Calculations on Bi incorporated on the Al sublattice in α-Al2O3 (charge -1, spin 1/2, about C3 symmetry, nucleus: O with 4 Al at 1.88 to 2.00 Å, 2.95 Å from the atom with the most spin, mean of 3 alike) with r2SCAN on HSE06 geometries yield an oxygen-17 quadrupole coupling constant (QCC) of 2.24 MHz and a spin-up minus spin-down electron count in the atom's Voronoi cell of 0.060 electrons.
Calculations on a surface Al atom (bonded to F and 3 N; 1.7 Å below the adsorbate-free surface's top heavy atom; one of 2 alike) beside intact adsorbed WF6 on AlN(0001), with three F for every four top Al atoms (coverage 1.00 per nm²) with PBEsol ΔSCF on r2SCAN+rVV10 geometries (remark: its lab check passed, but had no case like this; the slab has an unscreened polarization field; the slab's own field lowers the top's lines by roughly 0.55 eV against the substrate's; a bond of the surface opens) yield an aluminum 2p3/2 core-electron binding energy shift (ΔCEBE) from the same level in the substrate of -0.35 eV.
With r2SCAN meta-GGA, we obtain for Si-substituted BP (F-43m, B-site dopant fraction 6.25%, dopant concentration 2.7×10²¹ cm⁻³) (periodic array of neutral dopants, at the undoped r2SCAN lattice, no spin-orbit coupling) (remark: not checked against measurements) a doping-induced valence band edge shift (aligned at the host cores) of -0.090 eV, a fraction of spectral weight preserved at the valence band edge of 99 %, a projection of the VBM state onto Si of 2.5 %, a ΔE_CBM (doped minus undoped, host cores aligned) of -0.209 eV, a spectral weight retained by the conduction band edge of 98 % and a Si contribution to the conduction band minimum of 5.7 %.
Calculations on an O atom (bonded to 4 In; 3.35 Å from the defect) at an O vacancy with one H 2.7 Å away (charge -1; as H on metal; the missing O was bonded to 2 In and 1 Zn; the metals nearest to the vacant site are Zn at 1.7 Å, In at 1.7 Å, In at 2.3 Å, Zn at 3.2 Å and In at 3.3 Å) in amorphous InGaZnO4 of low density (5.53 g/cm³) with r2SCAN meta-GGA (remark: such values missed their lab check; a learned potential made the glass; metals trap two of the electrons, and in HSE06 such forms are almost never as stable as charge +1) yield an electric quadrupole coupling constant C_Q of the O-17 nucleus of -1.89 MHz and an electric field gradient asymmetry parameter of 0.42.
Calculations on K_i–C_Si in quartz (silicon dioxide) [P3_221] (charge 0, spin 1/2, about C1 symmetry, nucleus: O with 1 C at 1.37 Å, 1 Si at 1.64 Å and 1 K at 2.48 Å, 1.37 Å from the atom with the most spin) with HSE06 hybrid DFT yield a ¹⁷O principal hyperfine coupling constant (smallest in magnitude) of 3.49 MHz, a ¹⁷O HFC principal value Aii (second largest in magnitude) of 4.01 MHz, a ¹⁷O HFC principal value Aii (greatest in magnitude) of -45.1 MHz and a core contribution to the ¹⁷O Fermi contact term of 11.8 MHz.
Calculations on the point defect Cu_In in zinc-blende indium(III) phosphide [F-43m] (with the pure elements as reservoirs) with r2SCAN+rVV10 with HSE06 band edges (remark: not checked against measurements) yield a formation energy (EF = Eg/2) of 1.97 eV and a defect charge state q (EF at midgap) of -1 e.
Calculations on Hf on Ga's site next to interstitial H in β-Ga2O3 [C2/m] (in its lowest form at each charge) with DD-r2SCAN (remark: the pair may not be bound; not checked against measurements) yield a transition level ε(+2/0) measured from the VBM of 4.58 eV, a dε(+2/0)/dP, referenced to the VBM of 3 meV/GPa and a linear pressure coefficient of E_CBM − ε(+2/0) of 42 meV/GPa.
Calculations on the band of the rock of CH2 bonded to C and three Mo (one mode per cell) at the reacting site after the step Et* → CH2=CH2* + H* (earlier: Et is adsorbed alone) on clean Mo(110) surface (1.1 nm² cell) with r2SCAN+rVV10 (remark: such values missed their lab check in r2SCAN+rVV10; the product may have lower forms) yield a harmonic normal-mode frequency of 667 cm⁻¹ and a harmonic vibrational frequency upon H-to-D isotopic substitution of 506 cm⁻¹.
Calculations on Cr on Hf's site in HfZrO4 [Pc] (polar orthorhombic phase, Hf and Zr in alternate (001) planes, charge -1, spin 3/2, about C1 symmetry, nucleus: O with 1 Cr at 2.05 Å, 1 Zr at 2.12 Å and 1 Hf at 2.13 Å, 2.05 Å from the atom with the most spin) with PBEsol on HSE06 geometries (remark: the sign means little, as η is near 1) yield an oxygen-17 quadrupole coupling constant (QCC) of -2.39 MHz.
With r2SCAN+rVV10, we obtain for Al(111) with adsorbed XeF2 and no other surface species or termination layer (coverage 0.91 per nm², reacted: split into Xe (unbound) and 2 × F (on Al), 2 Xe-F bonds opened) a length of the shortest adsorbate-to-surface F-Al bond of 1.68 angstrom.
With optB86b-vdW on r2SCAN geometries, we obtain for the point defect Pt_Hf in hexagonal hafnium diboride [P6/mmm] (rich limits set by the pure elements or spontaneous vacancies, ignoring other compounds) (remark: not checked against measurements; may not be converged with the cell's size) a heat of solution of bulk platinum at the Hf-rich limit of 5.65 eV and a heat of solution of bulk platinum at the B-rich limit of 2.53 eV.
With r2SCAN on HSE06 geometries, we obtain for H_i–Li_Mg in rock-salt magnesia (charge -1, spin 1/2, about C3v symmetry, nucleus: Mg with 6 O at 1.98 to 2.12 Å, 3.62 Å from the atom with the most spin, mean of 3 alike) (remark: this charge is never the stable one; the isotropic part lacks core polarization) an isotropic hyperfine constant a(²⁵Mg) of -2.96 MHz and an anisotropic ²⁵Mg hyperfine coupling constant b (A∥ = a + 2b) of -0.34 MHz.
Calculations on the reaction Ni(dmap)2* → Ni(CH3N(CH3)CH2C(CH3)O)(dmap)* + H* on Ni/Si-terminated NiSi(111) precovered with 3.9 CH3 per nm² (1.54 nm² cell, dmap: 1-dimethylamino-2-propoxide) with harmonic transition-state theory on RPBE//rev-vdW-DF2 (remark: the barrier may be far too high, as the path may not begin at the reactant's lowest pose; the layer rearranges into a higher form than its reference, and a lower one may exist; may be too fast, as any rise to the separated fragments isn't counted) yield a common logarithm of the reaction probability per surface collision from the gas phase at 300 °C, layer blocking not included of -29.6.
Calculations on a 2-atom Au cluster on the hydroxylated m-HfO2 (-111) surface, with terminal and bridging OH coverages of 2.3 and 2.3 nm⁻² (lowest flat-lying form) with r2SCAN+rVV10 yield a r_min(Au-Au) within the cluster of 2.49 angstrom, a nearest-neighbour distance to surface O of 2.21 angstrom, a sum of the Bader charges of the cluster atoms of -0.10 e, a total Hirshfeld spin moment of the cluster of 0.0 μB and a cluster–substrate binding energy excluding the relaxation of the detached cluster (positive = bound) of 2.59 eV.
Calculations on an O atom (bonded to 1 Ga and 2 Zn at 1.81 to 1.91 Å) in amorphous Ga-Zn oxide (Ga:Zn = 1:1) (defect-free, quenched sample 8) with r2SCAN with semicore states (remark: such values missed their lab check; a learned potential made the glass) yield an electric quadrupole coupling constant C_Q of the O-17 nucleus of 4.89 MHz.
With HSE06+rVV10 on r2SCAN+rVV10 geometries, we obtain for one Ca atom on free-standing monolayer 1T-SnS2 with two S vacancies, one in each face and as close as they can be (remark: not checked against measurements; may not be converged) a permeation barrier across the sheet, referenced to the landing site of 2.40 eV.
With ωB97X-D3(BJ), we obtain for the prereaction complex for gas-phase formation of SiH(OH)3 and CH4 from SiH(CH3)(OH)2 and H2O by protonolysis (singlet) a distance between the H and C atoms that become bonded in the reaction of 3.38 angstrom and a H-C Mayer bond order (bond formed by the reaction) of 0.00.
Calculations on the point defect Te_Se in rock-salt lead(II) selenide with r2SCAN+rVV10 yield a tellurium Bader net charge at a total defect charge of 0 of -0.77 e.
Calculations on the reaction Ru(C6H6)(tmm)* → Ru(CH2C(CH)CH2)(C6H6)* + H* on Ru(0001) precovered with 3.1 tmm per nm² (1.59 nm² cell, tmm: trimethylenemethane) with harmonic transition-state theory on RPBE//rev-vdW-DF2 (remark: may be too fast, as any rise to the separated fragments isn't counted; the reactant is unbound in this method, so this means little) yield a log10 k_fwd (s⁻¹) at 200 °C of -20.3, a log10 k_fwd (s⁻¹) at 300 °C of -14.6 and a log10 k_fwd (s⁻¹) at 400 °C of -10.6.
Calculations on single V atom on free-standing ML 1H-WSe2 with an in-plane Se divacancy, both vacancies in the top face at adjacent sites (where it lands from below) with r2SCAN+rVV10 yield a Bader charge of V of 1.03 e, a Hirshfeld magnetic moment of V of 3.03 μB, a total spin magnetic moment of 3 μB, a shortest V–Se interatomic distance of 2.43 angstrom and a shortest V–W interatomic distance of 3.07 angstrom.
Calculations on a free-standing 0.99 nm thick (110) film of CuAl2 [I4/mcm] (9 atomic layers, both faces Al-terminated and cut 1.35 Å above the next Al layer, with 4.9 Cl atoms/nm² adsorbed in an ordered layer on the top face, 300 K, current along [001], by projection on atomic spheres) with r2SCAN meta-GGA yield a relative contribution of atomic layer 6 from the top (aluminum) to the ballistic conductance of 4.8 %, a relative contribution of atomic layer 7 from the top (copper) to the ballistic conductance of 28.5 %, a relative contribution of atomic layer 8 from the top (aluminum) to the ballistic conductance of 4.4 % and a relative contribution of atomic layer 9 from the top (aluminum) to the ballistic conductance of 10.8 %.
With r2SCAN meta-GGA, we obtain for Hf_Y–Al_Y in cubic yttrium(III) oxide [Ia-3] (charge +1, on the Y site with 6 O at 2.25 to 2.33 Å and the Y site with 6 O at 2.28 Å) a net Bader charge of one oxygen atom located 3.1 Å from the centre of the defect of -1.44 e, a net Bader charge of one oxygen atom located 3.6 Å from the centre of the defect of -1.55 e, a net Bader charge of one yttrium atom located 3.9 Å from the centre of the defect of 2.22 e, a net Bader charge of one oxygen atom located 3.9 Å from the centre of the defect of -1.45 e, a net Bader charge of one oxygen atom located 4.0 Å from the centre of the defect of -1.44 e and a net Bader charge of one yttrium atom located 4.2 Å from the centre of the defect of 2.21 e.
With B2GP-PLYP-D3(BJ)//ωB97X-D3(BJ), we obtain for gaseous Co(acac)(C2H4)⁺ (quartet, cation of: (acetylacetonato)(ethylene)cobalt) a relative electronic energy of the doublet state (quartet = 0) of 0.67 eV.
With r2SCAN+rVV10, we obtain for the etch step (*Ge)2GeCl2 + HF(g) → (*Ge)GeCl2F + *GeH (HF breaking the Ge-Ge back bond; once the site has reacted with 1 Cl2) on Cl-terminated Ge(100)-(2×1) (one Cl per dimer atom) (1.28 nm² cell) (remark: includes the strain of a crowded layer) a change in zero-point energy from the adsorbed reactant to the transition state of -0.05 eV, a zero-point energy correction to the TS energy with respect to the isolated reactants of 0.01 eV, a zero-point energy correction to the adsorption energy prior to reaction of 0.05 eV and a ZPE correction to the reaction energy (separated reactants → product) of 0.01 eV.
Calculations on N on O's site near the interface of amorphous Al2O3 on amorphous InGaZnO4 (1.4 Å into the amorphous Al2O3 from interface 2, at a site bonded to 3 Al) with HISS (remark: one site in one model; shallow levels aren't counted; includes a wider rearrangement of the stack; a more oxidized form may be more stable; a charge that is stable in HSE06 wasn't tried in r2SCAN) yield a stable charge state at the a-InGaZnO4 VBM of 5 e and a stable charge state with the Fermi level at the conduction band minimum of a-InGaZnO4 of -1 e.
With RPBE//rev-vdW-DF2, we obtain for the reaction MoN(PF3)3* → MoN(PF3)2* + PF3* on Mo/N-terminated β-Mo2N(001) (remark: the program warned about an electronic state) an Ea from the adsorbed reactant of 0.57 eV.
With r2SCAN meta-GGA, we obtain for interstitial H (charge -1) in amorphous In-Ga-Zn oxide (In:Ga:Zn = 2:1:1) (remark: not checked against measurements; a learned potential made the glass; without the cell's charged background, about 0.2 eV higher per unit of positive charge; with the core hole its sign may differ; some sites aren't minima in HSE06; some sites include a lasting rearrangement of the glass; most sites probably have a lower form) an initial-state O 1s core-level shift (CLS) in binding energy versus the same atoms in the pristine host, averaged first over O within a 4 Å radius of the defect and then over 32 defect sites of -0.10 eV, an initial-state O 1s ⟨EB(with defect) − EB(without defect)⟩ over the same O atoms within 4 Å of the defect (minimum of 32 sites) of -0.21 eV and an initial-state O 1s binding energy shift (averaged over O atoms within 4 Å of the defect, relative to the same atoms in the defect-free structure, maximum of 32 sites) of 0.16 eV.
Calculations on the aqueous conversion of [Bi(C2H8N2)2(H2O)4]³⁺ (distorted dodecahedral, singlet, ligand bound by 4 amine N) to [Bi(C2H8N2)(C2H9N2)(OH)(H2O)2]³⁺ (pentagonal pyramidal, singlet, ligand bound by 3 amine N, protonated at amine N) (balanced by liquid water; ligand, in any protonation state: ethylenediamine) with r2SCAN-D4/SMD//B3LYP-D4 with no outer waters (remark: not checked against measurements) yield a ΔG°(25 °C) of -10.8 kJ/mol.
Calculations on an Au atom occupying an Zr site in amorphous ZrB2 (mean over sites) with r2SCAN meta-GGA (remark: a learned potential made the glass) yield a Bader charge of Au of -0.59 e, a QTAIM atomic volume of Au of 20.0 Å³, a local moment on the Au atom of 0 μB and a separation of the gold atom from its closest neighbor of 2.27 angstrom.
With DFT-LDA, we obtain for O-deficient t-ZrO2 (P42/nmc) with 1.56% of O sites vacant and uncompensated (clamped to the polar phase's (111) plane at 0% biaxial strain, in its own lowest orientation, Zr32O63 cell) (remark: the same calculation in r2SCAN+rVV10 missed its lab check) an energy above the polar Pca2_1 film of 10.5 meV per formula unit.
Calculations on the reaction N-H* + MnCp2 → N-Mn(C5H5)* + CpH (first ligand exchange) on β-Si3N4(0001) terminated with 6.0 NH2 and 6.0 NH groups per nm² (1.50 nm² cell) with RPBE//r2SCAN+rVV10 (remark: not checked against measurements; a bond of the adsorbed molecule has already changed) yield a pre-reaction adsorption energy, negative when bound of 0.52 eV.
Calculations on Co on La's site in hexagonal La2O3 [P-3m1] (net spin 2 μB at charge -2 and 1 μB at charge -3) with DD-r2SCAN (remark: it has rearranged away from the named sites; the host itself traps this carrier about as well) yield a transition level ε(-2/-3) measured from the VBM of 5.57 eV and a transition level ε(-2/-3) measured down from the CBM of 0.47 eV.